According to DFT (PBEsol), KMgCl3 (Pm-3m) has a ν_VRH of 0.259, a longitudinal wave speed cL in a polycrystal of 5.148 km/s, a transverse sound velocity vt of the polycrystalline aggregate of 2.936 km/s and a θD^el of 336.3 K.
Experiment gives unstrained CdSe (P63mc) a Poisson's ratio of 0.37, a longitudinal speed of sound of 3.86 km/s (single crystal, 300 K, piezoelectrically active mode), a transverse speed of sound of 1.59 km/s and a Debye temperature of 180 K. According to DFT (PBEsol), zinc-blende cadmium selenide (#216) ((001)-plane biaxial strain: -0.5%) has a ν_VRH of 0.366, a longitudinal wave speed cL in a polycrystal of 3.568 km/s, a transverse sound velocity vt of the polycrystalline aggregate of 1.642 km/s and a θD^el of 181.3 K.
As measured, CdS (P63mc) has a longitudinal speed of sound of 4.5 km/s (300 K) and a transverse speed of sound of 1.8 km/s (300 K). As measured, CdS (hexagonal, P63mc) has a Poisson's ratio of 0.38 (polycrystal, 293 K). As measured, CdS (wurtzite, P63mc) has a Debye temperature of 220 K. At the DFT (PBEsol) level, zinc-blende CdS (F-43m) shows a ν_VRH of 0.370, a longitudinal wave speed cL in a polycrystal of 4.188 km/s, a transverse sound velocity vt of the polycrystalline aggregate of 1.899 km/s and a θD^el of 219.0 K.
According to DFT (PBEsol), cubic HgY (#221) has a ν_VRH of 0.324, a longitudinal wave speed cL in a polycrystal of 3.424 km/s, a transverse sound velocity vt of the polycrystalline aggregate of 1.748 km/s and a θD^el of 200.4 K.
According to DFT (PBEsol), cubic sodium hydride (NaH) (#225) has a ν_VRH of 0.172, a longitudinal wave speed cL in a polycrystal of 5.961 km/s, a transverse sound velocity vt of the polycrystalline aggregate of 3.753 km/s and a θD^el of 513.4 K.
In the lab, PbTe (Fm-3m) shows a Poisson's ratio of 0.28 (300 K, from measured sound speeds, ultrasonic pulse-echo), a longitudinal speed of sound of 2900 m/s (NaCl type), a transverse speed of sound of 1559 m/s and a Debye temperature of 135.9 K (diffraction, average of cation and anion sublattice values from atomic displacements, laboratory powder XRD). At the DFT-LDA level, rock-salt lead telluride (#225) shows a ν_VRH of 0.237, a longitudinal wave speed cL in a polycrystal of 3.231 km/s, a transverse sound velocity vt of the polycrystalline aggregate of 1.898 km/s and a θD^el of 197.2 K.
According to DFT (PBEsol), NaCl-type strontium telluride has a ν_VRH of 0.246, a longitudinal wave speed cL in a polycrystal of 3.621 km/s, a transverse sound velocity vt of the polycrystalline aggregate of 2.100 km/s and a θD^el of 209.8 K.
In experiments on SiC (3C, F-43m) at ambient pressure, the Debye temperature is 1200 K (300 K). In experiments on SiC (cubic, F-43m) at ambient pressure, the longitudinal speed of sound is 11.2 km/s. In experiments on SiC (phase not stated) at ambient pressure, the transverse speed of sound is 7.3 km/s. In experiments on SiC (β, ZnS type, F-43m) at ambient pressure, the Poisson's ratio is 0.192. At the DFT (PBEsol) level, 3C-silicon carbide (#216) (pressure: 4 GPa) shows a ν_VRH of 0.183, a longitudinal wave speed cL in a polycrystal of 12.24 km/s, a transverse sound velocity vt of the polycrystalline aggregate of 7.621 km/s and a θD^el of 1155 K.